Simulation summary

BaTl2Te4 [P4/nbm, #125] by GGA-PBEsol => calculated band gap 0.0 eV